DFT results

La2Ge2Se (space group R-3m), at 8 GPa
functional: LDA
remark: without LO-TO splitting
highest optical phonon frequency at Γ: 236 cm⁻¹